formula & symmetry & case & lab value & theory & calculated band gap [eV] \\
\hline
Na$_3$CdOF$_3$ & No. 123 & - & - & HSE06 hybrid DFT & 2.16 \\
Sc$_2$GeSe$_4$ & No. 227 & - & - & DD-RSH-CAM with spin-orbit coupling & 1.23 \\
BiZnAsO6 & P-31c & - & - & HSE06 hybrid DFT & 0.20 \\
Ra$_2$As & No. 164 & - & - & r²SCAN+rVV10 & 0.00 \\
GeSeS & No. 59 & - & - & r2SCAN meta-GGA & 0.40 \\
TiO$_2$ (titanium(IV) oxide) & No. 162 & - & TiO2 (phase not stated): band gap = 3.0 eV (298 K) & HSE06 hybrid DFT & 3.45 \\
CaAgMo$_2$O$_8$ & No. 1 & spin polarisation off & - & r²SCAN+U & 1.92 \\
CuNiO2 & C2/m & - & CuNiO2 (phase not stated): band gap = 2.4 eV (sol-gel film, grain size 115 nm) & r2SCAN meta-GGA & 0.85 \\